{"formula": "GaAcBaO₄", "sg": "I4mm", "xc": "r2SCAN+D3(BJ)", "ε_s": 22.8}
{"formula": "AgLi₄NI₂", "sg": "Immm", "xc": "DFT (PBEsol)", "ε_s": 9.0}
{"formula": "Na₂KSbO₄", "sg": "I-42m", "case": "in the RbNa₂SbO₄ lattice", "xc": "r2SCAN meta-GGA", "ε_s": 7.5}
{"formula": "BaHOBr", "sg": "P6₃mc", "xc": "r2SCAN+D3(BJ)", "ε_s": 6.7}
{"formula": "YSbO₄", "sg": "I4₁/a", "xc": "DFT (PBEsol)", "ε_s": 34.6}
{"formula": "4H-ZnS", "case": "+6.75% [1-100]/[11-20] shear strain", "xc": "r2SCAN+D3(BJ)", "ε_s": 8.4, "measured": "unstrained ZnS (phase not stated): static permittivity = 8.3 (bulk value)"}
{"formula": "La4S2TeSeH4", "sg": "C2/m", "xc": "r2SCAN meta-GGA", "ε_s": 15.2}
{"formula": "TeSeO₆", "sg": "Pnn2", "xc": "r2SCAN meta-GGA", "ε_s": 10.8}
{"formula": "LaNaTe₂", "sg": "R-3m", "xc": "DFT (PBEsol)", "ε_s": 15.3}
{"formula": "NaAuCdSiS2Se2", "sg": "P1", "case": "on the lattice of NaAgCdSiS2Se2", "xc": "DFT (PBEsol)", "ε_s": 10.4}
{"formula": "GaAlCdSe₃Te", "sg": "P1", "case": "+3% biaxial (100) strain at constant perpendicular cell length", "xc": "r2SCAN meta-GGA", "ε_s": 9.8}
{"formula": "ZrHfMg₂N₄", "sg": "P2/m", "xc": "DFT (PBEsol)", "remark": "doubtful", "ε_s": 43.9}
{"formula": "CsKBi2O5", "sg": "P1", "xc": "DFT (PBEsol)", "ε_s": 11.9}
{"formula": "Mg₂NaCsAs₂", "sg": "P4mm", "xc": "DFT (PBEsol)", "remark": "doubtful", "ε_s": 13.7}
{"formula": "KSrRhH6", "sg": "F-43m", "case": "+3% biaxial strain in the (110) plane, other dimensions held", "xc": "DFT (PBEsol)", "ε_s": 9.4}
{"formula": "MgCaAsO₄F", "sg": "C2/c", "case": "at 12 GPa", "xc": "DFT (PBEsol)", "ε_s": 9.7}